First-principles data

## In2Te3 in P-3m1
r2SCAN+rVV10 results
density of states at the Fermi energy including spin-orbit interaction: 0.42 per eV per atom

## V2Te3 in R-3c
r2SCAN results
density of states at the Fermi energy including spin-orbit interaction: 0.71 per eV per atom

## RhIrZnAl in F-43m
r2SCAN results
density of states at the Fermi energy including spin-orbit interaction: 0.24 per eV per atom
cohesive energy with SOC: 4.93 eV atom⁻¹

## Ba2Au6Sn3 in P-62m
r2SCAN results
density of states at the Fermi energy including spin-orbit interaction: 0.45 per eV per atom

## Y4PtTe3 in Cmmm
r2SCAN+rVV10 results
density of states at the Fermi energy including spin-orbit interaction: 0.51 per eV per atom

## AgCuPuS3 in P-1
r2SCAN results
density of states at the Fermi energy including spin-orbit interaction: 0.37 per eV per atom

## Pd8Bi2P in Immm
r2SCAN results
density of states at the Fermi energy including spin-orbit interaction: 0.38 per eV per atom

## Sc4PbC2S in P-6m2
r2SCAN results
density of states at the Fermi energy including spin-orbit interaction: 0.20 per eV per atom

## Y4HfIn5 in P4/mmm
r2SCAN results
density of states at the Fermi energy including spin-orbit interaction: 0.45 per eV per atom

## Mn2PdAu9 in P4/mmm
r2SCAN results
density of states at the Fermi energy including spin-orbit interaction: 0.36 per eV per atom

## Ti2NiIr9 in P4/mmm
r2SCAN results
density of states at the Fermi energy including spin-orbit interaction: 0.86 per eV per atom
cohesive energy with SOC: 6.44 eV atom⁻¹

## Hf2ZrNi3PdAs4 in Pm
r2SCAN results
density of states at the Fermi energy including spin-orbit interaction: 0.13 per eV per atom

## MnPt2Cu in I4/mmm
r2SCAN results
density of states at the Fermi energy including spin-orbit interaction: 0.40 per eV per atom
cohesive energy with SOC: 4.82 eV atom⁻¹

## HfZr2Ni2Pt2As4 in Pm
r2SCAN results
density of states at the Fermi energy including spin-orbit interaction: 0.27 per eV per atom

## Hf2IrAl3 in R-3m
r2SCAN results
density of states at the Fermi energy including spin-orbit interaction: 0.48 per eV per atom
cohesive energy with SOC: 5.66 eV atom⁻¹

## Ca2RuPtSn4 in Amm2
r2SCAN results
density of states at the Fermi energy including spin-orbit interaction: 0.37 per eV per atom

## TmIrGe in Pnma
r2SCAN results
density of states at the Fermi energy including spin-orbit interaction: 0.30 per eV per atom

## Hf6NS in R-3
r2SCAN results
density of states at the Fermi energy including spin-orbit interaction: 0.38 per eV per atom
cohesive energy with SOC: 6.37 eV atom⁻¹

## MgNb2Pt9 in P4/mmm
r2SCAN results
density of states at the Fermi energy including spin-orbit interaction: 0.20 per eV per atom
cohesive energy with SOC: 5.75 eV atom⁻¹

## CrRu2Ir5 in Fmm2
r2SCAN results
density of states at the Fermi energy including spin-orbit interaction: 0.94 per eV per atom
cohesive energy with SOC: 6.08 eV atom⁻¹

## SrIn2Sn in P21/m
r2SCAN results
density of states at the Fermi energy including spin-orbit interaction: 0.29 per eV per atom

## InPu2F8 in Cm
r2SCAN results
density of states at the Fermi energy including spin-orbit interaction: 0.80 per eV per atom

## HfZrSi2 in Amm2
r2SCAN results
density of states at the Fermi energy including spin-orbit interaction: 0.22 per eV per atom
cohesive energy with SOC: 6.14 eV atom⁻¹

## HfNb2Mo3 in P4/mmm
r2SCAN results
density of states at the Fermi energy including spin-orbit interaction: 0.98 per eV per atom